Calculated properties

LiSrSb₂ in Pnma, orthorhombic
functional: r2SCAN+rVV10
calculated band gap E_g: 0.00 eV

dolomite-type CaSn(BO₃)₂
functional: HSE06 hybrid DFT
calculated band gap E_g: 5.91 eV

CoNbO₄ in I4₁md, tetragonal
functional: HSE06 hybrid DFT
calculated band gap E_g: 3.31 eV

Cd₂SnSiP₄ in I-4, tetragonal
functional: HSE06 hybrid DFT
calculated band gap E_g: 1.98 eV